Sr/Ge co-substituted wurtzite AlN with cation-site fractions of 25% Sr and 25% Ge, cell and ions relaxed to zero stress, single Al24Sr12Ge12N48 SQS cell
functional: DFT-HSE06
static relative permittivity εr normal to c at constant strain: 10.66
clamped static relative permittivity along the c axis: 12.97

wurtzite ZnO with Ce on 4.17% of the cation sites and compensating vacancies on 4.17% of the cation sites, stress-free, one quasi-random Zn44Ce2O48 cell
functional: DFT-HSE06
remark: not checked against measurements
static relative permittivity εr normal to c at constant strain: 10.05
clamped static relative permittivity along the c axis: 10.88

Be/Hf co-substituted wurtzite GaN with cation-site fractions of 4.17% Be and 4.17% Hf, cell and ions relaxed to zero stress, single Ga44Be2Hf2N48 SQS cell
functional: r2SCAN+rVV10
remark: not checked against measurements
static relative permittivity εr normal to c at constant strain: 9.80
clamped static relative permittivity along the c axis: 10.95

w-Zn0.67Mg0.33O:Be with Be at 4.17% of cation sites, cell and ions relaxed to zero stress, single Zn30Mg16Be2O48 SQS cell
functional: DFT (LDA)
remark: not checked against measurements
static relative permittivity εr normal to c at constant strain: 7.57
clamped static relative permittivity along the c axis: 8.45

Sr/Zr co-substituted wurtzite GaN with cation-site fractions of 8.33% Sr and 8.33% Zr, cell and ions relaxed to zero stress, single Ga40Sr4Zr4N48 SQS cell
functional: r2SCAN+rVV10
remark: not checked against measurements
static relative permittivity εr normal to c at constant strain: 11.02
clamped static relative permittivity along the c axis: 12.87

wurtzite ZnO doped with Ce (2.08% of cation sites), charge-compensated by cation vacancies (2.08% of cation sites), cell and ions relaxed to zero stress, single Zn46CeO48 SQS cell
functional: DFT-HSE06
remark: not checked against measurements
static relative permittivity εr normal to c at constant strain: 9.17
clamped static relative permittivity along the c axis: 9.67